{"formula": "low-density a-InGaZnO₄ (ρ = 5.24 g/cm³)", "case": "O atom (of a hydroxyl; neighbours Zn at 2.12 Å (which has 4 O), In at 2.25 Å (5 O), In at 2.40 Å (6 O); H at 0.970 Å; 0.97 Å from the defect) at interstitial H (charge +1; as a hydroxyl; nearest metals In at 2.8 Å, Zn at 2.9 Å, In at 3.0 Å, Zn at 3.0 Å and In at 3.1 Å), spectrum broadened by 1 eV, photon energies calibrated using the experimental ZnO peak", "xc": "LAK with a full core hole on r2SCAN geometries", "remark": "not checked against measurements; a learned potential made the glass; includes a lasting rearrangement of the glass", "O K-edge σ_abs at peak 1 of 3 [Mb]": 1.08, "cross section at the 2nd of 3 maxima in the O K-edge NEXAFS [Mb]": 1.10, "σ_abs at the 3rd of 3 O K-edge peaks [Mb]": 0.50}